fluorinated α-Al2O3(0001), with 15.3 bridging F per nm², recoil ejection of AlF from the surface, kick along the outward normal to the group AlF as a whole with ligands that it shared with its neighbours, which has 3 Al-O, 2 Al-F and 1 F-Al bonds to the surface and whose Al lies 0.84 Å below the highest atom, 1.37 nm² cell at 0 K; r2SCAN meta-GGA; pre-recoil average Bader net charge of the aluminum atoms bonded to it 2.53 e; pre-recoil average Bader net charge of the fluorine atoms bonded to it -0.86 e; pre-recoil average Bader net charge of the oxygen atoms bonded to it -1.66 e